Simulation summary

Ta₂ZrNbGe₂ (I4mm) was studied in HSE06, where its formation energy equals -0.61 eV atom⁻¹.

Within MACE-MPA-0 (machine-learned potential), PtNi2Al (I-4m2) is found to have a formation energy of -0.55 eV atom⁻¹.

PbBa₄O₅ (I4) was studied in r²SCAN, where its formation energy equals -2.46 eV atom⁻¹.

Within r²SCAN, BiCoTe (Pmn2₁) is found to have a formation energy of -0.05 eV atom⁻¹.

Within HSE06, CaGe₄O₉ (C2) is found to have a formation energy of -1.94 eV atom⁻¹.

Within PBEsol, Nb₂Ta₂Hf (C2/m) is found to have a formation energy of 0.05 eV atom⁻¹.

Within RPA@r2SCAN, ordered Sn₀.₅Si₂.₅C (Amm2) is found to have a formation energy of 0.38 eV atom⁻¹.

Within r2SCAN+SOC, ordered BaSrTiSe₂.₅S₁.₅ (P1) is found to have a formation energy of -2.00 eV atom⁻¹.